Q: What does HSE06 give for N vacancy close to the GaN(0001)/Al2SiO5 interface (6.1 Å into the GaN from interface 2, the N face, (000-1), of GaN against Al2SiO5, at a site bonded to 4 Ga, Fermi level at the VBM of GaN, against N2 molecules) (remark: one site in one model; not converged with the cell's size; an unsure charge correction; not checked against measurements)?
A: The formation energy (charge +3) is -1.04 eV.

Task: estimate the HSE06 result for interstitial C near the interface between nitrided SiO2 and the (11-20) face of 4H-SiC (0.9 Å into the 4H-SiC from interface 2, bonded to 1 C + 2 Si at charge +2, bonded to 4 Si at charge -2, Fermi level at the VBM of 4H-SiC, against graphite) (remark: one site in one model; the defect moves or rebonds away from this site; not converged with the cell's size; not checked against measurements).
Answer: formation energy (charge -1) 7.38 eV and formation energy (charge -2) 9.34 eV

Task: estimate the HISS result for one N atom replacing one O atom in amorphous In-Zn oxide (In:Zn atomic ratio 1:2) (O position (host bonds before the defect: Zn 1.94 Å, In 2.17 Å, In 2.17 Å, Zn 2.32 Å), EF = E_CBM, relative to ½N2 and ½O2) (remark: a learned potential made the glass; not checked against measurements, and a related check on crystals missed; a single hole may be bound too weakly; one site in one model).
Answer: formation energy (charge 0) 4.76 eV

Task: estimate the rev-vdW-DF2 result for CN adsorbed on Ru/Si-terminated CsCl-type RuSi(110) precovered with 14.4 Si per nm² (0.97 nm² cell) (remark: this method missed its lab check on clean surfaces; the surface itself rearranges; an adsorbed state may be short-lived).
Answer: formation energy (against CH4(g), NH3(g) and H2(g)) 2.62 eV and change in adsorption energy from the clean surface (positive if weaker) 0.00 eV

Task: estimate the r2SCAN result for an O-vacancy defect near the SiO2/Si0.25Ge0.75(001) interface, Si0.25Ge0.75 strain-free (site with bonds to 2 Si in the amorphous SiO2 layer, 4.0 Å from interface 1, EF at the top of the Si0.25Ge0.75 valence band, with respect to O2 molecules) (remark: one site in one model; not converged with the cell's size; not checked against measurements).
Answer: formation energy (charge +2) 9.59 eV

Q: What does HISS give for N on O's site near the interface of amorphous Al2O3 on amorphous InGaZnO4 (2.6 Å into the amorphous Al2O3 from interface 2, at a site bonded to 2 Al, Fermi level at the VBM of amorphous InGaZnO4, against N2 molecules and O2 molecules) (remark: one site in one model; not converged with the cell's size; its depth differs with its charge; not checked against measurements)?
A: The formation energy (charge +3) is 0.07 eV and the formation energy (charge +2) is 1.09 eV.

Q: What does r2SCAN give for interstitial H near the interface of ZrO2/SiO2 on Si(001) (1.6 Å into the amorphous ZrO2 from interface 3, the second interface of SiO2 with ZrO2, bonded to 1 O at charge +1, bonded to 2 Zr at charge -1, Fermi level at the VBM of Si, against H2 molecules) (remark: one site in one model; its depth differs with its charge; not checked against measurements)?
A: The formation energy (charge -1) is 0.98 eV.

Q: What does RPBE//rev-vdW-DF2 give for adsorbed SiH3 on Me-amd-precovered (2.4 nm⁻²) Ru(10-15) (1.69 nm² cell, Me-amd: N,N'-dimethylacetamidinate) (remark: the same calculation in rev-vdW-DF2 missed its lab check on clean surfaces; an adsorbed state may be short-lived)?
A: The formation energy (against SiH4(g) and H2(g)) is -1.32 eV.